Simulation summary

At the HSE06 level, NaSrCuF₆ in P312, #149 shows a theoretical smallest direct gap of 4.34 eV.

According to HSE06, CaYFe₂O₆ in Pmn2₁, #31 has a theoretical smallest direct gap of 1.43 eV.

According to HSE06, C₁₁H₁₃ClN₂O₅S in P-1, #2 has a theoretical smallest direct gap of 3.28 eV and a theoretical band-gap energy (incl. SOC) of 3.28 eV.

At the HSE06 level, RbLiPuCl6 in P-31c shows a theoretical smallest direct gap of 2.91 eV.

At the r²SCAN level, Ra2CuO3 in Immm shows a theoretical smallest direct gap of 0.94 eV and a theoretical band-gap energy (incl. SOC) of 0.80 eV.

At the HSE06 level, V(CO3)2 in P21/c shows a theoretical smallest direct gap of 2.71 eV.

At the r2SCAN+U level, Rb₃KFe₂O₈ in P-3m1, #164 shows a theoretical smallest direct gap of 2.20 eV.

At the HSE06 level, K2SeCl2F4 in I4/mmm shows a theoretical smallest direct gap of 3.74 eV and a theoretical band-gap energy (incl. SOC) of 3.60 eV.